Simulation summary

HSE06 run on Cd3Al2O6 [R3m], in the Mg3Al2O6 lattice finished: calculated smallest direct gap = 1.923 eV
PBE0 run on Si2HCl5 [P2_1/c], uniaxial strain ∥ [001]: +1.2% finished: calculated smallest direct gap = 6.922 eV
HSE06+D3 run on La2Te2S [R-3m], (0001)-plane biaxial strain: -3% finished: calculated smallest direct gap = 1.607 eV, directional harmonic mean hole mass ⟨1/mh*⟩⁻¹ = 0.537 m_e, elastic strain energy = 14.07 meV/atom, mean biaxial stress (tension positive) = -2.282 GPa
LDA run on B7AlAs2Sb6 [Pm] (remark: doubtful: the gap is so narrow that the bands may be crossed or inverted) finished: calculated smallest direct gap = 0.130 eV
HSE06 run on CdGa4Sb4S [R3m], +0.8% uniaxial strain along [11-20] finished: calculated smallest direct gap = 0.718 eV, elastic strain energy = 0.421 meV/atom, stress along the uniaxial loading direction (positive for tension) = 0.685 GPa
RS-DDH run on CdHgZn2S3Se [Cm] finished: calculated smallest direct gap = 1.867 eV
HSE06 run on Cs2K2HgSb2 [R-3m] finished: calculated smallest direct gap = 1.428 eV, directional harmonic mean hole mass ⟨1/mh*⟩⁻¹ = 1.187 m_e
LDA run on hexagonal K3Bi [P6_3/mmc], at 2 GPa finished: calculated smallest direct gap = 0.416 eV
MS2 run on AgAlO2 [Pna2_1] finished: calculated smallest direct gap = 1.081 eV
HSE12s+SOC run on C11H12FIN4O3 [P1], at 0.5 GPa finished: calculated smallest direct gap = 3.980 eV, directional harmonic mean hole mass ⟨1/mh*⟩⁻¹ = 2.220 m_e
HSE03 run on InScB2N4 [P3m1] finished: calculated smallest direct gap = 2.192 eV, 50th-percentile optical transition energy = 7.584 eV
GLLB-SC run on CdSc2SnO6 [R3], uniaxial strain ∥ [0001]: -1% finished: calculated smallest direct gap = 4.980 eV